DFT results

When a neutral Te_{Zn} center (next to 4 S) in Zn2Cd3S4Te (Imm2) (30 atoms per supercell, pure elements as reference) is calculated with HSE06 (remark: doubtful: it includes the strain energy of another functional's geometry), the formation energy is 3.55 eV. We ran PET-OMAD-S+D3(BJ) (machine-learned potential) on iridium(III) sulfide (Pbcn) and found that its volume is 15.1 Å³ per atom. When a neutral Au vacancy in ScPtAu (I4mm) (27-atom cell, from the pure elements) is calculated with LAK (remark: doubtful: it includes the strain energy of another functional's geometry), the formation energy is 0.94 eV. When a neutral V_{Ga} center (3-fold site) in strontium gallium nitride Sr6Ga5N (R-3c) (calculated in a cell of 24 atoms) is calculated with BEEF-vdW, the density of states within about 0.4 eV of the Fermi level is 0.464 states/eV per atom. We ran SOGGA on the (11-20) surface of AuInSb (P3m1) (8.1 Å film) (remark: doubtful) and found that its work function is 4.42 eV. When Bi3Ba2SbO8 (Cm) is calculated with rev-vdW-DF2, the hole mass (harmonic mean over directions) is 1.291 m_e and the energy of mixing from BaBi2O4 and BaSb2O4 in the C2/m structure is 0.354 meV/atom. We ran MS-PBEl on a Zr_{Ca} center (4-fold site) in Ca-Pd compound Ca5Pd2 (P-1) (1 in every 20 substituted) and found that its density of states within about 0.4 eV of the Fermi level is 0.678 states/eV per atom. When the La-In compound La3In2 (Immm) is calculated with r2SCAN (remark: doubtful: it includes the strain energy of another functional's geometry), the formation energy is -0.55 eV per atom.